With r²SCAN+U, we obtain for PbNiPuO6 (space group P-31c) a formation energy per atom of -1.77 eV per atom.
With r²SCAN, we obtain for ScHfNi2Sn2 (space group #156) a formation energy per atom of -0.59 eV per atom.